Calculations on Br$_7$La$_3$ in Im$\bar{3}$m, cubic with r2SCAN+U yield a maximum atomic magnetic moment μ$_{max}$ of 0.24 μB, a saturation magnetization of 0.00 T, a magnitude of the spin polarisation of the Fermi-level density of states of 93 % and an energy change from FM to the most stable non-FM ordering of 41.3 meV per magnetic atom.